DFT results

Within HSE06, a neutral Ag-on-Cu antisite (site 3 of 3) in AgCu7 (space group Cmmm) (32-atom cell, Cu-rich) (remark: doubtful: it includes the strain energy of another functional's geometry) is found to have a formation energy of 0.1 eV.
Within PET-OMat-S (machine-learned potential), a neutral cobalt monovacancy (site 1 of 4) in Co8WNbTa2 (space group P3m1) (36-atom simulation cell, with respect to the elemental phases) is found to have a formation energy of 1.9 eV.
Within r2SCAN+rVV10, a neutral sulfur monovacancy (next to 1 Au and 3 Cr) in GaCr4AuS8 (space group F-43m) (28-atom simulation cell, with respect to the elemental phases) (remark: not the ground state) is found to have a formation energy of 3.4 eV.
Neutral iron on the cobalt site (next to 6 Co, 6 Fe and 2 Ga) in GaCo6Fe5 (space group Immm) (24-atom simulation cell, with respect to the elemental phases) was studied in MACE-MPA-0 (machine-learned potential), where its formation energy equals 0.1 eV.
Within r2SCAN+rVV10, a neutral silver monovacancy in ZnAg2Mg5 (space group Pbam) (32-atom simulation cell, with respect to the elemental phases) is found to have a formation energy of 0.8 eV.
A neutral fluorine interstitial in RePbF6 (space group R-3) (32-atom simulation cell, with respect to the elemental phases) was studied in LDA (remark: doubtful: it includes the strain energy of another functional's geometry), where its formation energy equals -3.3 eV.
Within r2SCAN, a neutral Ni vacancy in Fe6NiGaN2 (space group Fm-3m) (40-atom cell, from the pure elements) is found to have a formation energy of 1.0 eV.
Within PBEsol, a neutral niobium monovacancy (next to 1 Ir, 12 Mn and 3 Nb) in IrMn8Nb3 (space group P3m1) (36-atom simulation cell, with respect to the elemental phases) is found to have a formation energy of 3.8 eV.
Within HSE06, neutral indium on the gold site in In5AuSc (space group P4/mmm) (28-atom simulation cell, with respect to the elemental phases) (remark: doubtful: it includes the strain energy of another functional's geometry) is found to have a formation energy of 1.6 eV.
A neutral tellurium monovacancy (site 1 of 3) in Sr2GeTe4 (space group Ama2) (28-atom simulation cell, with respect to the elemental phases) was studied in PBEsol, where its formation energy equals 1.1 eV.
A neutral S-on-Se antisite in Ag2HgGeS2Se2 (space group C2) (32-atom cell, from the pure elements) was studied in MS0 (remark: doubtful: it includes the strain energy of another functional's geometry), where its formation energy equals 0.0 eV.
A neutral iron monovacancy in Pb3Fe2TaO9 (space group P-3m1) (30-atom simulation cell, with respect to the elemental phases) was studied in PBEsol, where its formation energy equals 3.8 eV.